First-principles data

With DFT-PBEsol, we obtain for SiO2 (P6222) (+2% biaxial strain in the (0001) plane) (remark: doubtful) a reciprocal of the direction-averaged inverse hole effective mass of 2.463 m0.